Computed values

We ran transition-state theory on rev-vdW-DF2//r²SCAN+rVV10 on the reaction O-H* + MoO2Cl2 → O-MoO2Cl* + HCl (first ligand exchange) on Si(111), with one OH on each top Si atom (periodic surface cell, 1.15 nm²) (remark: r2SCAN+rVV10 missed its lab check on barriers) and found that its log10 of the gas-surface reaction rate in s⁻¹ per free site at a reactant gas pressure of 1 Torr and 100 °C is 1.4, its log10 of the gas-surface reaction rate in s⁻¹ per free site at a reactant gas pressure of 1 Torr and 200 °C is 1.1, its log10 of the gas-surface reaction rate in s⁻¹ per free site at a reactant gas pressure of 1 Torr and 300 °C is 0.9, its log10 of the gas-surface reaction rate in s⁻¹ per free site at a reactant gas pressure of 1 Torr and 400 °C is 0.8, its log10 k_ads→TS (k in s⁻¹) at 100 °C is 3.9 and its log10 k_ads→TS (k in s⁻¹) at 200 °C is 5.9.

We ran HSE06 ΔSCF on the mean line of the regular Al atoms inside the AlAs in a stack of AlAs grown pseudomorphically on GaAs(001) (remark: one small model of the interface) and found that its Al 2p CEBE relative to E_v of GaAs, calibrated using a single measured line is 73.32 eV.

We ran transition-state theory on optB88-vdW//r²SCAN+rVV10 on the reaction O-H* + MoCl5 → O-MoCl4* + HCl at a full inhibitor layer of 2,2,6,6-tetramethyl-3,5-heptanedione (enol) (bound by Hthd + OH* → C11H19O2* + H2O; 1.4 per nm²), less one molecule per cell, on a-SiO₂ (4.1 OH/nm²) (lateral cell area 1.45 nm², under 10 Pa of gas) (remark: not checked against measurements; from a constrained structure, not a true saddle; one patch of a glass that a learned potential made; the products lie above the transition state; the slab has a lower form; with estimated vibrations) and found that its Arrhenius E_a of the reaction from the adsorbed state at 400 °C is 0.47 eV, its log10 of the rate constant from the adsorbed state in s⁻¹ at 400 °C is 9.7 and its base-10 logarithm of the reactive sticking coefficient, 400 °C is 0.0.

When wurtzite-structure Al₀.₇₅Sc₀.₂₅N with 2.08% of its cation sites occupied by B (no applied stress, one quasirandom Al₃₅Sc₁₂BN₄₈ supercell, single-domain homogeneous reversal by way of the h-BN-type structure) is calculated with DFT-LDA, the ½ΔP on switching, c-axis component is 116.1 μC/cm².

We ran B2GP-PLYP-D3(BJ)//ωB97X-D3(BJ) on the reaction W(CO)₃(PH₃)(g) + e⁻ → W(CO)₃(g) + PH₃⁺(g) + 2e⁻ (remark: not checked against measurements) and found that its thermochemical threshold at 0 K is 11.41 eV.

When the gas-phase dissociative ionization e⁻ + GeF4(PMe3) → GeF4 + PMe3⁺ + 2 e⁻ is calculated with B2GP-PLYP-D3(BJ)//ωB97X-D3(BJ) (remark: not checked against measurements), the thermochemical threshold at 0 K is 8.56 eV.

We ran r²SCAN+rVV10 on a substrate-free Hf₀.₅Zr₀.₅O₂ film with a thickness of 3 cation layers, cut parallel to the (111) plane of the polar Pca21 crystal (polar along c, Hf and Zr ordered in alternate layers, positive face carrying 1 extra OH⁻ and negative face 1 extra H⁺ per 45 Å²) (remark: not checked against measurements) and found that its effective CN in cation plane 1, counted from the surface toward which the polarization points is 6.0, its effective CN in cation plane 2, counted from the surface toward which the polarization points is 6.7 and its effective CN in cation plane 3, counted from the surface toward which the polarization points is 5.9.

We ran ωB97M-V//ωB97X-D3(BJ) on the gas-phase DEA pathway of SiF(OH) with SiF⁻ as the ionic fragment and OH as the neutral fragment (remark: not checked against measurements) and found that its thermochemical threshold at 0 K is 4.82 eV.

When NBN adsorbed on Mo(110) is calculated with rev-vdW-DF2, the nearest surface Mo distance from adsorbate N is 2.07 Å, the nearest surface Mo distance from adsorbate B is 2.25 Å and the longest intra-adsorbate N-B bond length is 1.44 Å.

When the reaction Zr(NMe2)4 → C8H23N4Zr* + H* (by C-H scission; Zr(NMe2)4 = tetrakis(dimethylamido)zirconium) on bare Cu(111) (0.88 nm² cell) is calculated with rev-vdW-DF2//r²SCAN+rVV10 (remark: r2SCAN+rVV10 missed its lab check on barriers; crowded by its periodic images), the activation barrier from the adsorbed state is 0.75 eV and the ΔE‡ relative to the separated reactants is -0.68 eV.

When an In atom (bonded to 6 O at 2.12 to 2.24 Å) in a-InGaZnO₄ model prepared by cooling at 3 K/ps (pristine structure from quench run 4) is calculated with LAK on r²SCAN geometries (remark: such values missed their lab check, which had only other elements; a learned potential made the glass), the quadrupole coupling constant C_Q of ¹¹⁵In is 101 MHz.

When a substitutional Zn impurity at the Y site in YAG (Al₅O₁₂Y₃) is calculated with r²SCAN with HSE06 band edges + a polaron self-interaction correction (remark: this method missed its lab check on levels), the ZPL energy for electron capture by the 0 charge state is 4.55 eV, the reorganisation energy λ for electron capture by a centre of charge 0 is 1.28 eV, the mean phonon energy E_ph for capture of an electron by the 0 charge state is 65 meV, the Huang–Rhys factor S (lower bound, electron capture, q = 0) is 19.6, the classical ΔE_b for nonradiative electron capture at charge 0 is 2.10 eV and the full width at half maximum of the emission band at 300 K for electron capture at charge 0 is 0.74 eV.